DFT results

crystal & space group & functional & remark & mean electron effective mass [m_e] \\
\hline
Ba2AlBiO6 & #225 & r2SCAN+D3(BJ) & - & 0.14 \\
Ag2SnSTeSe & #9 & DFT-r2SCAN & doubtful: the gap is so narrow that the bands may be inverted & 0.07 \\
Li2Ba2SbBi & P-6m2 & DFT-PBEsol & - & 0.32 \\
In4GaAl3As8 & I-4m2 & TASK & - & 0.10 \\